Computed values

crystal; case; theory; remark; result
Q³ α-cristobalite SiO2(101) surface (4.9 SiOH nm⁻²); "band of the bend of OH bonded to Si (mixed with the Si-O stretch of OH bonded to Si; the lower in wavenumber of 2 such; 3 modes per cell) at the reacting site before the step O-H* + Si(nPr)Cl3 → O-Si(nPr)Cl2* + HCl, 1.6 nm² supercell"; r2SCAN+rVV10; not checked against measurements; infrared intensity per cell for polarization perpendicular to the surface 230 km/mol
β-Si3N4(0001) covered with NH2 (6.0 nm⁻²) and NH (6.0 nm⁻²); "band of the rock of CH3 bonded to N (mixed with the antisymmetric deformation of CH3 bonded to N; the highest in wavenumber of 3 such; 2 modes per cell) at the reacting site after the step N-H* + SiMe2(NMe2)2 → N-SiMe(NMe2)2* + CH4, 1.5 nm² supercell"; DFT-PBEsol; "not checked against measurements; the product may have lower forms; rough, from few k-points"; sum of the two in-plane components of the infrared intensity per cell 120 km/mol
otherwise H-terminated Si(001)-2×1; band of the scissor of AsH2 bonded to Ge (one mode per cell) at the reacting site after the step AsH3(g) → AsH2* + H* (at the two atoms of one dimer (bare Ge and bare Ge)), 2.4 nm² supercell; r2SCAN+rVV10; "not checked against measurements; this method's intensities are noisy on Si and Ge, and weak ones by twofold or more; the product may have lower forms"; infrared intensity per cell for polarization perpendicular to the surface 0.5 km/mol
AlN(10-10) surface with each top-layer Al capped by one NH2 and each top-layer N by one H; band of the scissor of NH2 bonded to Al and Hf (one mode per cell) at the reacting site after the step N-H* + Hf(NMe2)4 → N-Hf(NMe2)3* + HNMe2, 0.9 nm² supercell; r2SCAN+rVV10; "not checked against measurements; noisy force constants; the product may have lower forms"; infrared intensity per cell for polarization perpendicular to the surface 2.1 km/mol
hydroxylated m-HfO2(-111) (2.3 terminal OH and 2.3 μ-OH per nm²); band of the O-H stretch of OH bonded to two Hf (one mode per cell) at the reacting site after the step O-H* + HfBr4 → O-HfBr3* + HBr, 1.3 nm² supercell; r2SCAN+rVV10; "not checked against measurements; the product may have lower forms"; infrared intensity per cell for polarization perpendicular to the surface 1.1 km/mol
clean Ru(0001); "band of the Ru-C stretch of CH2 bonded to C and three Ru (mixed with the skeletal bend at Ru bonded to C and 9 Ru; one mode per cell) at the reacting site before the step Et* + H* → C2H6 (earlier: C2H6 dissociates at a bond to H), 1.0 nm² supercell"; rev-vdW-DF2; not checked against measurements; infrared intensity per cell for polarization perpendicular to the surface 0.3 km/mol
hydroxyl-covered (0001) face of alpha-Al2O3 with 15.3 bridged OH groups/nm²; "band of the symmetric Si-C stretch of CH3 bonded to Si (mixed with the skeletal bend at Si bonded to two C, N and O; one mode per cell) at the reacting site after the step O-H* + SiMe2(NMe2)2 → O-SiMe2(NMe2)* + HNMe2, 1.4 nm² supercell"; r2SCAN+rVV10; "not checked against measurements; the product may have lower forms"; infrared intensity per cell for polarization perpendicular to the surface 0.1 km/mol
clean GaN(0001)-2×2 with Ga adatoms; "band of the antisymmetric stretch of H bonded to two Ga (mixed with the symmetric stretch of H bonded to two Ga; one mode per cell) at the reacting site after the step H2O(g) → OH* + H* (at an adatom and the nearest rest atom (bare Ga and bare Ga)), 1.0 nm² cell"; rev-vdW-DF2; "not checked against measurements; the product may have lower forms"; infrared intensity per cell for polarization perpendicular to the surface 11 km/mol
Ge(110) covered with hydrogen except at the reacting site; band of the bend of SiH bonded to Ge (one mode per cell) at the reacting site after the step SiH3* → SiH* + H2(g) (at two bonded surface atoms (Ge-SiH3 and Ge-H)), 1.4 nm² supercell; DFT-PBEsol; "not checked against measurements; the product may have lower forms"; infrared intensity per cell for polarization perpendicular to the surface 0.1 km/mol
TiN(111), with a full layer of O in the places of the next N; band of the antisymmetric Ti-O stretch of O bonded to three Ti (22 modes per cell), 0.9 nm² supercell; r2SCAN+rVV10; "not checked against measurements; an idealized termination; less sure, as it couples to atoms that were held"; infrared intensity per cell for polarization perpendicular to the surface 0.0 km/mol
Si0.5Ge0.5(100)-(2×1) at 1 ML H coverage (one H on each dimer atom); "band of the antisymmetric N-C stretch of CH3 bonded to N (mixed with the skeletal bend at Hf bonded to three N and Si; rock of CH3 bonded to N; 3 modes per cell) at the reacting site after the step Si-H* + Hf(NMe2)4 → Si-Hf(NMe2)3* + HNMe2, 1.2 nm² supercell"; DFT-PBEsol; "not checked against measurements; one random arrangement of the alloy; the product may have lower forms"; infrared intensity per cell for polarization perpendicular to the surface 9.8 km/mol